When a surface In atom (bonded to 2 P, and to O of the adsorbate; 0.6 Å below the adsorbate-free surface's top heavy atom) beside reacted RuO4 (split into O3Ru (on In and P) and O (on In and P)) on bare, unpassivated (110) InP (surface coverage 0.68 nm⁻²) is calculated with r2SCAN+rVV10 (remark: other products may be lower), the smallest bonded In–P distance is 2.43 Å, the In-P bond length (max) is 2.46 Å and the substrate–adsorbate bond distance d(In–O) is 2.12 Å.